Computed values

[PBEsol on HSE06 geometries] 3C-SiC (F-43m, #216), V_{C}–P_{Si} pair, 3C polytype, charge 0, spin 1/2, about Cs symmetry, nucleus: Si with 4 C at 1.87 to 1.89 Å, 3.03 Å from the atom with the most spin (remark: another electronic state than HSE06's; the isotropic part lacks core polarization): A_iso(²⁹Si) = -5.64 MHz, ²⁹Si dipolar hyperfine coupling T (A∥ = a_iso + 2T) = -1.66 MHz
[PBEsol on HSE06 geometries] zinc-blende SiGe (F-43m, #216), Co_{Si} defect, an ordered alloy, charge -1, spin 1, about Cs symmetry, nucleus: Si with 4 Ge at 2.39 to 2.41 Å, 3.92 Å from the atom with the most spin, mean of 2 alike (remark: the isotropic part lacks core polarization): A_iso(²⁹Si) = -8.37 MHz, ²⁹Si dipolar hyperfine coupling T (A∥ = a_iso + 2T) = -1.07 MHz